DFT results

According to HSE06 ΔSCF on r2SCAN geometries, a Zn atom (neighbours O at 1.91, 1.93 and 2.00 Å; H at 1.75 Å; nearest metal Zn at 2.82 Å; 1.75 Å from the defect) at an O vacancy holding one H (charge -1; as H on metal; the missing O was bonded to 1 In and 3 Zn; nearest metals Zn at 1.7 Å, Zn at 1.9 Å, Zn at 2.0 Å, In at 2.4 Å and Zn at 3.6 Å) in amorphous oxide with a metal composition of In:Ga:Zn = 1:1:4 (remark: not checked against measurements; a learned potential made the glass; it may ionize in a larger cell; metals trap two of the electrons, and in HSE06 such forms are almost never as stable as charge +1; includes a lasting rearrangement of the glass; without the cell's charged background, about 0.2 eV higher per unit of positive charge) has a core-level Zn 2p binding-energy shift (relative to its element's mean in the defect-free film) of 0.17 eV. According to rev-vdW-DF2//r2SCAN+rVV10, a rearranged form of fluorinated α-Al2O3(1-102), with terminal F and bridging F, after adsorbing 4.9 HF per nm² (1.22 nm² cell) (remark: a rebuilt layer, which a real surface needn't reach) has a shift of the vacuum level from the unmodified surface (against the potential deep in the slab) of 0.13 eV. According to RPBE//r2SCAN+rVV10, the reaction Ag* + Cl* + HBr(g) → AgBr* + HCl(g) at a top Ag atom (originally bonded to 4 Cl) on (100) AgCl surface (1.81 nm² cell) (remark: not checked against measurements; the whole slab distorted, so it may not be the real surface) has a reaction energy of the ligand's uptake of -0.13 eV. At the r2SCAN+rVV10 level, the etch step *Ga + *SbH2 + HCl(g) → *Ga-Cl + SbH3(g) (HCl turning SbH2 into SbH3; once the site has reacted with 2 HCl) on bare GaSb(110) (1.58 nm² cell) (remark: the saddle covers only a later part of the step) shows a zero-point correction to the activation barrier (from the adsorbed state) of -0.05 eV and a zero-point correction to the transition-state energy (relative to the separated reactants) of -0.03 eV. According to HSE06 on r2SCAN geometries, an O atom (bonded to 3 Ga; 3.58 Å from the defect) at an O vacancy holding one H (charge -1; as H on metal; the missing O was bonded to 1 In and 2 Ga; nearest metals Ga at 1.7 Å, In at 1.9 Å, Ga at 2.1 Å, Ga at 3.1 Å and Ga at 3.6 Å) in a-In-Ga-O (cation ratio In:Ga = 1:5) (remark: such values missed their lab check; a learned potential made the glass; metals trap two of the electrons, and in HSE06 such forms are almost never as stable as charge +1) has a quadrupole coupling C_Q of ¹⁷O of 5.81 MHz. At the r2SCAN+rVV10 level, an N atom (bonded to H and 2 Si, and to La of the surface) of intact adsorbed SiMe3(NHSiMe3) on clean hexagonal La2O3(0001) (coverage 0.83 per nm²) shows a bond length N-H of 1.02 Å, a bond length N-Si of 1.76 Å, a bond length N-La (to the surface) of 3.14 Å and a height above the adsorbate-free surface's top heavy atom of 2.6 Å. At the r2SCAN+rVV10//rev-vdW-DF2 level, the reaction Si2H6* → SiH3SiH2* + H* on Ni/Si-terminated NiSi(111) precovered with 1.9 Me-amd per nm² (1.54 nm² cell, Me-amd: N,N'-dimethylacetamidinate) (remark: the same calculation in rev-vdW-DF2 missed its lab check on clean surfaces' barriers; the layer rearranges into a higher form than its reference, and a lower one may exist; the search may have missed a lower arrangement of the layer; getting through the layer probably has a higher barrier) shows a reverse activation barrier from the separately adsorbed products of 1.23 eV and an energy of the transition state relative to the gas-phase reactant of -0.44 eV. According to RPBE//r2SCAN+rVV10, the reaction NH3(g) + CH3* → NH2* + CH4(g) (exchange with a surface group; the molecule's H atom bonds to the surface group's C atom, and the rest of the molecule stays on the surface) at a surface Sc atom next to N on otherwise unpassivated GaN(10-10) surface (a neighbouring N bears H, 1.32 nm² cell) (remark: not checked against measurements) has an activation barrier (from the adsorbed state) of 0.43 eV, a transition-state energy (relative to the separated reactants) of -0.64 eV and a reverse barrier (from the adsorbed products) of 1.10 eV. According to HSE06 on r2SCAN geometries, a Ga atom (bonded to 4 O; 2.02 Å from the defect) at an O vacancy (charge +2; the missing O was bonded to 3 Ga; nearest metals Ga at 1.5 Å, Ga at 2.0 Å, Ga at 2.8 Å, Ga at 3.0 Å and Ga at 3.4 Å) in amorphous Ga-Zn oxide (Ga:Zn = 5:1) (remark: such values missed their lab check; a learned potential made the glass) has a quadrupole coupling C_Q of ⁷¹Ga of 24.9 MHz. According to HSE06 hybrid DFT, B at the Sb position (B_Sb) in stibnite Sb2S3 (on the 4c site with 6 S neighbours at a mean 2.84 Å) (remark: a further charge may be stable) has a highest stable charge of 0.00 e. At the LAK on r2SCAN geometries level, an O atom (bonded to 2 Ga and 1 Zn; 4.00 Å from the defect) at interstitial H (charge +1; as a hydroxyl; nearest metals Ga at 2.4 Å, Zn at 2.7 Å, Ga at 2.8 Å, Zn at 2.8 Å and Ga at 3.4 Å) in a-Ga-Zn-O (cation ratio Ga:Zn = 1:1) (remark: such values missed their lab check; a learned potential made the glass) shows a quadrupole coupling C_Q of ¹⁷O of 5.17 MHz. According to LC-ωPBE-D3(BJ)/SMD//B3LYP-D4, the Si-Si oxidation step for Si in HF/H2O2/H2O solution (cluster model: SiH2F-SiH3) (3 further explicit waters, etchant at 1 mol/L, its parts already together, one-step oxidation) (remark: this method missed its lab check; the change with temperature is unreliable) has a log10 of the Eyring rate per bond in s⁻¹ (80 °C, 1 mol/L of preassociated etchant) of -2.2.